First-principles data

Task: estimate the PBEsol ΔSCF on r²SCAN geometries result for a Ge_{As} center in gallium(III) arsenide (GaAs) (charge -1, atom: As with 4 Ga at 2.44 to 2.47 Å, 4.0 Å from the defect) (remark: such values missed their lab check; one k-point can split like atoms by about 0.3 eV).
Answer: As 3d core-level shift relative to the perfect crystal -0.26 eV